Ti2AlN [R3m, rhombohedral]; r2SCAN meta-GGA; wavenumber shift per unit pressure of the highest-lying mode: 4.3 cm-1/GPa; mode Grüneisen parameter γ(ω_max): 1.19; minimum phonon Gruneisen parameter with a low-frequency cutoff of 50 cm-1: 1.19; bulk modulus (K): 166 GPa [experiment: Ti2AlN (MAX 211): bulk modulus 169 GPa (anvil cell compression)]
LaRhGe2 [Cmcm, orthorhombic]; r2SCAN meta-GGA; wavenumber shift per unit pressure of the highest-lying mode: 3.8 cm-1/GPa; mode Grüneisen parameter γ(ω_max): 1.58; minimum phonon Gruneisen parameter with a low-frequency cutoff of 50 cm-1: 0.1; bulk modulus (K): 106 GPa
FeB2 [Pnma, orthorhombic]; r2SCAN meta-GGA; wavenumber shift per unit pressure of the highest-lying mode: 3.1 cm-1/GPa; mode Grüneisen parameter γ(ω_max): 1.08; minimum phonon Gruneisen parameter with a low-frequency cutoff of 50 cm-1: 0.73; bulk modulus (K): 325 GPa
ZnGa2SiAs4 [I-42m, tetragonal]; r2SCAN meta-GGA; wavenumber shift per unit pressure of the highest-lying mode: 6.3 cm-1/GPa; mode Grüneisen parameter γ(ω_max): 1.22; minimum phonon Gruneisen parameter with a low-frequency cutoff of 50 cm-1: -0.9; bulk modulus (K): 75 GPa
LaRu2As2 [I4/mmm, tetragonal]; r2SCAN meta-GGA; wavenumber shift per unit pressure of the highest-lying mode: 2.1 cm-1/GPa; mode Grüneisen parameter γ(ω_max): 0.76; minimum phonon Gruneisen parameter with a low-frequency cutoff of 50 cm-1: -0.7; bulk modulus (K): 99 GPa
SrLa2Zn6 [P6/mmm]; r2SCAN meta-GGA; wavenumber shift per unit pressure of the highest-lying mode: 5.0 cm-1/GPa; mode Grüneisen parameter γ(ω_max): 1.50; minimum phonon Gruneisen parameter with a low-frequency cutoff of 50 cm-1: 0.9; bulk modulus (K): 47 GPa
Lu3RuO7 [Amm2, orthorhombic]; r2SCAN meta-GGA; wavenumber shift per unit pressure of the highest-lying mode: 3.6 cm-1/GPa; mode Grüneisen parameter γ(ω_max): 0.61; minimum phonon Gruneisen parameter with a low-frequency cutoff of 50 cm-1: -4.6; bulk modulus (K): 141 GPa
5H-CaAlSi; r2SCAN meta-GGA (remark: In frozen waves, with the same functional and other k-points, the mode nearest to the one at 17 cm⁻¹ lies at 39, so that frequency is doubtful); wavenumber shift per unit pressure of the highest-lying mode: 6.2 cm-1/GPa; mode Grüneisen parameter γ(ω_max): 0.71; minimum phonon Gruneisen parameter with a low-frequency cutoff of 50 cm-1: 0.7; bulk modulus (K): 52 GPa
BaSrTa2O7 [Immm]; r2SCAN meta-GGA; wavenumber shift per unit pressure of the highest-lying mode: 4.7 cm-1/GPa; mode Grüneisen parameter γ(ω_max): 0.66; minimum phonon Gruneisen parameter with a low-frequency cutoff of 50 cm-1: 0.15; bulk modulus (K): 122 GPa
AgMg2AlS4 [I-42m, tetragonal]; r2SCAN meta-GGA; wavenumber shift per unit pressure of the highest-lying mode: 7.9 cm-1/GPa; mode Grüneisen parameter γ(ω_max): 1.16; minimum phonon Gruneisen parameter with a low-frequency cutoff of 50 cm-1: -1.2; bulk modulus (K): 64 GPa
K2Pd3S4 [Fddd, orthorhombic]; r2SCAN meta-GGA; wavenumber shift per unit pressure of the highest-lying mode: 5.4 cm-1/GPa; mode Grüneisen parameter γ(ω_max): 0.38; minimum phonon Gruneisen parameter with a low-frequency cutoff of 50 cm-1: 0.0; bulk modulus (K): 25 GPa
Sc2TeSe2 [Immm, orthorhombic]; r2SCAN+rVV10; wavenumber shift per unit pressure of the highest-lying mode: 4.1 cm-1/GPa; mode Grüneisen parameter γ(ω_max): 0.74; minimum phonon Gruneisen parameter with a low-frequency cutoff of 50 cm-1: 0.5; bulk modulus (K): 46 GPa
CaAl2Se4 [Cccm]; r2SCAN+rVV10; wavenumber shift per unit pressure of the highest-lying mode: 5.2 cm-1/GPa; mode Grüneisen parameter γ(ω_max): 0.46; minimum phonon Gruneisen parameter with a low-frequency cutoff of 50 cm-1: 0.1; bulk modulus (K): 39 GPa
MnPtSb [F-43m]; r2SCAN meta-GGA; wavenumber shift per unit pressure of the highest-lying mode: 3.3 cm-1/GPa; mode Grüneisen parameter γ(ω_max): 2.21; minimum phonon Gruneisen parameter with a low-frequency cutoff of 50 cm-1: 2.1; bulk modulus (K): 118 GPa
Ca2Cu2Ga [Immm, orthorhombic]; r2SCAN meta-GGA; wavenumber shift per unit pressure of the highest-lying mode: 5.0 cm-1/GPa; mode Grüneisen parameter γ(ω_max): 1.30; minimum phonon Gruneisen parameter with a low-frequency cutoff of 50 cm-1: 0.9; bulk modulus (K): 54 GPa
CuC2O2N2H10Cl2 [P-1, triclinic]; r2SCAN+rVV10; wavenumber shift per unit pressure of the highest-lying mode: -3.4 cm-1/GPa; mode Grüneisen parameter γ(ω_max): -0.02; minimum phonon Gruneisen parameter with a low-frequency cutoff of 50 cm-1: -0.04; bulk modulus (K): 21 GPa